DFT results

- gas-phase reaction WCl5 + Si(NH2)(OSiH3)3 → W(NH2)Cl4 + SiCl(OSiH3)3, second reactant: a molecular model of an amino group on oxide; surface modeled: silicon oxynitride: ωB97M-V//ωB97X-D3(BJ) Eckart tunnelling factor κ at 100 °C for the highest TS 1, Eckart tunnelling factor κ at 200 °C for the highest TS 1, Eckart tunnelling factor κ at 300 °C for the highest TS 1, Eckart tunnelling factor κ at 400 °C for the highest TS 1
- the gas-phase ligand exchange SnCl2 + Si2H6 → SnHCl + SiH3SiH2Cl: ωB97M-V//ωB97X-D3(BJ) Eckart tunnelling factor κ at 100 °C for the highest TS 1.1, Eckart tunnelling factor κ at 200 °C for the highest TS 1, Eckart tunnelling factor κ at 300 °C for the highest TS 1, Eckart tunnelling factor κ at 400 °C for the highest TS 1
- the gas-phase reaction HfCpCl3 + cyclo[OSiH2OSiH2OSiH2OSiH2] → Hf(OSiH2OSiH2OSiH2OSiH2Cl)CpCl2, second reactant: a molecular model of a siloxane ring of four Si; surface modeled: silica: ωB97M-V//ωB97X-D3(BJ) Eckart tunnelling factor κ at 100 °C for the highest TS 1, Eckart tunnelling factor κ at 200 °C for the highest TS 1, Eckart tunnelling factor κ at 300 °C for the highest TS 1, Eckart tunnelling factor κ at 400 °C for the highest TS 1
- reaction WBr5(g) + Si2H6(g) → W(SiH3)Br4(g) + SiH3Br(g): ωB97M-V//ωB97X-D3(BJ) Eckart tunnelling factor κ at 100 °C for the highest TS 1, Eckart tunnelling factor κ at 200 °C for the highest TS 1, Eckart tunnelling factor κ at 300 °C for the highest TS 1, Eckart tunnelling factor κ at 400 °C for the highest TS 1